DFT results

trigonal SrInFeF6 (space group P3m1, No. 156) | hybrid DFT (HSE06) | volume per atom 14.5 Å³ per atom
tetragonal Sr2PtZnN (space group P4/mmm, No. 123) | WC | volume per atom 21.4 Å³ per atom